diamond (carbon), Be on a lattice site adjacent to Al on a lattice site, charge +1, spin 1, about C3v symmetry, nucleus: C with 4 C at 1.53 to 1.55 Å, 2.42 Å from the atom with the most spin, mean of 3 alike
functional: DD-PBE0 on HSE06 geometries
¹³C isotropic hyperfine parameter a_iso: 6.22 MHz
b(¹³C) (where A∥ = a + 2b): 2.03 MHz
atomic spin population (Voronoi partitioning): 0.028 electrons

3C-SiC in F-43m, Cu on Si's site, 3C polytype, charge -2, spin 1/2, about C1 symmetry, nucleus: C with 3 Si at 1.81 to 1.83 Å and 1 Cu at 2.02 Å, 2.02 Å from the atom with the most spin
functional: DD-PBE0 on HSE06 geometries
¹³C isotropic hyperfine parameter a_iso: 23.2 MHz
b(¹³C) (where A∥ = a + 2b): 11.3 MHz
atomic spin population (Voronoi partitioning): 0.113 electrons